Calculated properties

| crystal | space group | system | method | remark | result |
|---|---|---|---|---|---|
| intermetallic TaGa | Cmcm, no. 63 | - | r²SCAN | - | bulk modulus 184 GPa |
| Be9Zn3As4Te6 | C222, no. 21 | neutral V_Te center | r²SCAN | - | change of the net moment by a vacancy 0.00 μB |
| TlAl7Cr7SnSb8O48 | P1 | - | r2SCAN+U | - | density 5.87 g/cm³; energy above competing phases 43 meV/atom |
| ruthenium silicide (Ru3Si) | P4/mmm, no. 123 | H_i center | r²SCAN | in a cell of 16 atoms | binding energy of one added H atom -0.14 eV; volume that one added H atom takes up 2.3 Å³ |
| tin silicide (SnSi7) | P-43m, no. 215 | - | r²SCAN | - | volume 21.7 Å³/atom |
| Sr2CaONH | Pnma, no. 62 | - | HSE | - | volume 17.4 Å³/atom |
| tantalum oxyphosphate | P4/n, no. 85 | - | r²SCAN | - | formation energy -2.79 eV/atom |
| intermetallic HfOs | Cmcm, no. 63 | - | r²SCAN | - | net magnetic moment 0.00 μB/atom |